bare Mo(110), (cyclopentadienyl)indium adsorbed on a full inhibitor layer of butanethiol (bound by BuSH → C4H9S* + ½ H2; 5.9 per nm²), 1.54 nm² cell by r2SCAN+rVV10 → min. d(H···H) between adsorbate and inhibitor 2.43 Å, height of the precursor's In relative to the undisturbed layer's topmost non-H atom 5.1 Å, q<sub>Bader</sub> of the adsorbed molecule 0.01 e
clean Cu(111), dicarbonyl(cyclopentadienyl)(ethyl)ruthenium adsorbed on a full inhibitor layer of butanethiol (bound by BuSH → C4H9S* + ½ H2; 6.1 per nm²), 1.48 nm² of surface per supercell by r2SCAN+rVV10 → min. d(H···H) between adsorbate and inhibitor 2.36 Å, height of the precursor's Ru relative to the undisturbed layer's topmost non-H atom 3.8 Å, q<sub>Bader</sub> of the adsorbed molecule -0.01 e
(2×1)-O/W(110) with 1/2 ML of O at 3-fold sites, reaction Ru(tmm)(CO)3 → Ru(CO)3* + tmm* (Ru(tmm)(CO)3 = tricarbonyl(trimethylenemethane)ruthenium), 1.13 nm² of surface per supercell by RPBE//r2SCAN+rVV10 (remark: r2SCAN+rVV10 missed its lab check on barriers; a bond of the adsorbed molecule is much longer than in the gas; a lower, reacted state exists; a structure isn't fully relaxed; the saddle covers only part of the step; the saddle may be that of another motion) → energy barrier with respect to the adsorbed state 0.77 eV
amorphous HfO<sub>2</sub> with 6.7 OH/nm², reaction [C6H5FN]* + HfCl4 → Cl* + [C6H5FN]HfCl3 at a full inhibitor layer of FC6H4NH2 (bound by FC6H4NH2 + OH* → C6H5NF* + H2O; 3.3 per nm²), 1.19 nm² supercell, gas pressure 10 Pa by transition-state theory on r2SCAN+rVV10 (remark: not checked against measurements; from a constrained structure, not a true saddle; in the adsorbed product the ligand only bridges to the surface; one patch of a glass that a learned potential made; the constraint may raise the top; with estimated vibrations) → base-10 logarithm of the per-site net rate in s⁻¹ at 150 °C, assuming no competing reactions 0.1, base-10 logarithm of the per-site net rate in s⁻¹ at 250 °C, assuming no competing reactions -0.1, base-10 logarithm of the per-site net rate in s⁻¹ at 350 °C, assuming no competing reactions -0.3
amorphous Al<sub>2</sub>O<sub>3</sub> with 7.2 OH/nm², reaction Mo(CO)6 → Mo(CO)5* + CO at a full inhibitor layer of trimethoxy(phenyl)silane (bound by SiPh(OMe)3 + H* → SiC8H11O2* + CH4O; 1.8 per nm²), less one molecule per cell,, 1.11 nm² supercell, gas pressure 10 Pa by transition-state theory on ωB97M-V//r2SCAN+rVV10 (remark: not checked against measurements; one patch of a glass that a learned potential made; the slab has a lower form; with estimated vibrations) → activation energy of the reaction from the adsorbed state, from the local Arrhenius slope at 250 °C 1.25 eV, log10 of the surface reaction rate constant relative to the adsorbed state, k in s⁻¹, T = 250 °C 1.1, log10 of the backward rate constant (s⁻¹) at 250 °C 6.4, log10 of the reactive sticking coefficient at 250 °C -8.4
clean Ru(0001), reaction TiBr4 → TiBr3* + Br* at a full inhibitor layer of (dimethylamino)trimethylsilane (bound by SiMe3(NMe2) → SiC5H14N* + ½ H2; 1.9 per nm²), less one molecule per cell,, 1.57 nm² supercell, gas pressure 10 Pa by transition-state theory on optB88-vdW//r2SCAN+rVV10 (remark: not checked against measurements; an unconfirmed saddle; the inhibitors move aside, over an unknown barrier; with estimated vibrations) → log10 of the surface reaction rate constant relative to the adsorbed state, k in s⁻¹, T = 400 °C 9.7
pristine TiN(100), reaction Mo(cht)(CO)3 → Mo(cht)(CO)2* + CO* (and then CO leaves to the gas; Mo(cht)(CO)3 = tricarbonyl(cycloheptatriene)molybdenum) at a full inhibitor layer of pyridine (bound by pyridine → C5H4N* + ½ H2; 4.5 per nm²), less one molecule per cell,, 1.78 nm² of surface per supercell by r2SCAN+rVV10 (remark: not checked against measurements; a spectator ligand has slipped on or left its metal; an unconfirmed saddle) → transition-state energy relative to the separated reactants 1.16 eV, shift of the transition-state energy by the inhibitor, inhibited less uninhibited surface, each at its best site 2.22 eV
Si0.5Ge0.5(100)-(2×1), with one H on each dimer atom, reaction Si-H* + MoO2Cl2 → Si-Cl* + MoHO2Cl, 1.22 nm² cell by rev-vdW-DF2//r2SCAN+rVV10 (remark: r2SCAN+rVV10 missed its lab check on barriers; one random arrangement of the alloy) → energy barrier with respect to the adsorbed state 0.86 eV, transition-state energy relative to the separated reactants 0.48 eV
amorphous MoO3 with 4.1 OH per nm² (a model of molybdenum's native oxide), carrying the product of Mo(cht)(CO)3 → Mo(cht)(CO)2* + CO, reaction Mo(cht)(CO)2* + H2 → MoH(cht)(CO)2* + H* (with that H on an atom that held the fragment), 1.46 nm² supercell, gas pressure 10 Pa by transition-state theory on rev-vdW-DF2//r2SCAN+rVV10 (remark: not checked against measurements; a higher saddle may lie on the way; a lower path may exist; a spin crossing wasn't calculated; one patch of a glass that a learned potential made; the adsorbed and transition states count from slightly different forms of the surface; the precursor's own reaction is doubtful; the product can fall back, so it assumes a further step that takes 1 s; the reference surface relaxed to a lower form; the surface rearranged as it relaxed; with estimated vibrations) → base-10 logarithm of the per-site net rate in s⁻¹ at 150 °C, assuming no competing reactions -17.2, base-10 logarithm of the per-site net rate in s⁻¹ at 250 °C, assuming no competing reactions -13.2, base-10 logarithm of the per-site net rate in s⁻¹ at 350 °C, assuming no competing reactions -11.2, base-10 logarithm of the per-site net rate in s⁻¹ at 450 °C, assuming no competing reactions -10.9
amorphous SiO<sub>2</sub> with 4.1 OH/nm², reaction O-H* + Ru(acac)2(CO)2 → O-Ru(acac)(CO)2* + Hacac (Ru(acac)2(CO)2 = bis(acetylacetonato)dicarbonylruthenium) at a full inhibitor layer of (dimethylamino)trimethylsilane (bound by SiMe3(NMe2) + H* → SiC3H9* + C2H7N; 2.8 per nm²), less one molecule per cell,, 1.45 nm² supercell, gas pressure 10 Pa by transition-state theory on optB88-vdW//r2SCAN+rVV10 (remark: not checked against measurements; crowded by its periodic images; from a constrained structure, not a true saddle; one patch of a glass that a learned potential made; the slab has a lower form; the top may be a constrained point on the way into the layer; with estimated vibrations) → base-10 logarithm of the per-site net rate in s⁻¹ at 150 °C, assuming no competing reactions -6.0, base-10 logarithm of the per-site net rate in s⁻¹ at 250 °C, assuming no competing reactions -4.6, base-10 logarithm of the per-site net rate in s⁻¹ at 350 °C, assuming no competing reactions -3.9
amorphous Si<sub>3</sub>N<sub>4</sub> film surface with NH<sub>2</sub> and NH site densities of 4.3 and 4.3 nm⁻², respectively, Mo(C6H6)2 adsorbed on a full inhibitor layer of acetylacetone (enol) (bound by Hacac + NH2* → C5H7O2* + NH3; 3.4 per nm²), less one molecule per cell,, 1.16 nm² supercell, gas pressure 10 Pa by transition-state theory on rev-vdW-DF2//r2SCAN+rVV10 (remark: not checked against measurements; a structure isn't fully relaxed; one patch of a glass that a learned potential made; the slab has a lower form; with estimated vibrations) → log10 θ<sub>eq</sub> of the intact molecule at 250 °C, neglecting reactions -7.4
Co native oxide surface model: wurtzite CoO(0001), 5.7 OH/nm², all bridging, reaction Mo(PhEt)2 → C16H19Mo* + H* (by C-H scission; Mo(PhEt)2 = bis(ethylbenzene)molybdenum), 1.40 nm² of surface per supercell by HSE06-D3(BJ)//r2SCAN+rVV10 (remark: not checked against measurements) → reaction energy before product desorption, relative to the separated reactants 1.17 eV